Zn7MgS5Se3 (P3m1, no. 156), neutral Se monovacancy (site 2 of 3), 48-atom cell, from the pure elements; GGA-PBEsol; formation energy: 3.03 eV
W2NbS3Te3 (Cm, no. 8); r2SCAN+D3(BJ); density of states within about 0.4 eV of the Fermi level: 0.323 states/eV per atom
SnPd2Ti, film, in (110) orientation,, about 9 Å thick, with Ni for the outermost Pd; MVS; calculated band gap: 0.00 eV
ScIn3Al4N8 (P3m1), Pb substituting for In (site 3 of 3), 1 in 9; DFT-LDA; calculated widest gap near the Fermi level: 0.683 eV; calculated gap between filled and empty levels: 0.000 eV
Ba2NH (R3m), C substituting for N, 1 in 7; r2SCAN+D3(BJ) (remark: doubtful: it includes the strain energy of another functional's geometry); substitution energy: 3.75 eV
Al2Ga6As7Sb (Pmm2, no. 25), neutral Al monovacancy, 32-atom cell; DFT-LDA (remark: doubtful: the moment doesn't fit the electron count, so bands are partly filled on this k-mesh); net spin moment of the cell: 0.718 μB; largest spin moment on one atom: 0.056 μB
(11-20)-oriented HgMgS2 surface (R-3m, no. 166), 7.9 Å film; HSE06 hybrid DFT; mean distance to the nearest neighbour: 2.362 Å; distance between the film's outermost nuclei: 7.057 Å; shortest distance between two atoms: 2.327 Å
Cs2N3Br (P4/mbm, no. 127), neutral Cs monovacancy, 24-atom cell, from the pure elements; revTPSS (remark: doubtful: it includes the strain energy of another functional's geometry); formation energy: 3.92 eV
(010)-oriented AlPt5 surface (Cmmm, no. 65), 5.8 Å film; BEEF-vdW; surface energy: 1.62 J/m2
(100)-oriented silver gallium sulfide surface (Pmn2_1, no. 31), 7.8 Å film; vdW-DF3-opt1; electron affinity: 4.47 eV
Ti5Se4 (I4/m, no. 87), Pb-for-Ti substitution (7-fold site), 1 in 15; r2SCAN meta-GGA; substitution energy: 3.61 eV
Ni5Pt5Co2 (C2/m, no. 12), neutral interstitial N atom, 36-atom cell; optB88-vdW; density of states within about 0.4 eV of the Fermi level: 1.346 states/eV per atom; spin polarisation near the Fermi level: -39.07 %; largest spin moment on one atom: 1.830 μB
Ti3Sb (I4/mmm, no. 139), Si-for-Sb substitution, 1 in 9; PET-OMat-S (machine-learned potential); substitution energy: -0.32 eV
PuRu (Pm-3m); r2SCAN meta-GGA (remark: doubtful); formation energy: -0.29 eV/atom
ZnAuNi2, film, in (100) orientation,, about 8 Å thick (on the ordered crystal's own axes), with Pt for the outermost Au; r2SCAN meta-GGA; spin polarisation near the Fermi level: -58.21 %; largest spin moment on one atom: 0.675 μB
Ta2ZrSi2 (P4/mbm, no. 127); r2SCAN+D3(BJ)-ATM+SOC; density of states within about 0.2 eV of the Fermi level: 0.214 states/eV per atom